{"formula": "Ag-Ni compound Ag₅Ni₃", "sg": "P2/m", "xc": "DFT (r2SCAN)", "Debye temperature (elastic) [K]": 263.0}
{"formula": "AuAlGeSe₄", "sg": "I4̄", "xc": "DFT (LDA)", "Debye temperature (elastic) [K]": 205.5}
{"formula": "Ta-Ir-Mg compound Ta₄IrMg₃", "sg": "Pmmm", "xc": "DFT-PBEsol", "remark": "doubtful: it relaxed to a cell whose proportions differ from the given one's by over 8%", "Debye temperature (elastic) [K]": 275.1}
{"formula": "LiMnPO", "sg": "Pmma", "xc": "MACE-MPA-0 (machine-learned potential)", "Debye temperature (elastic) [K]": 308.2}
{"formula": "Ta-Ag-Au-Zn compound Ta₃AgAu₂Zn₆", "sg": "Cmmm", "xc": "hybrid DFT (HSE06)", "Debye temperature (elastic) [K]": 269.6}
{"formula": "Y₄SnPTe₂", "sg": "Imma", "xc": "DFT-PBEsol", "Debye temperature (elastic) [K]": 291.1}
{"formula": "Cr-Ir compound CrIr₂", "sg": "C2/m", "xc": "DFT (r2SCAN)", "Debye temperature (elastic) [K]": 454.1}
{"formula": "TaRh2B4", "sg": "Immm", "case": "on the lattice of TaCo2B4", "xc": "DFT-PBEsol", "Debye temperature (elastic) [K]": 743.9}